At the r2SCAN meta-GGA level, ZnInAsTe (R3m) shows a Debye mean of the sound speeds of 2.40 km/s, a highest sound speed in any direction of 4.24 km/s, a lowest sound speed in any direction of 1.75 km/s, an acoustic impedance of a polycrystal of 22.1 MRayl and a least lattice thermal conductivity at 300 K by Cahill's model of 0.47 W/(m K).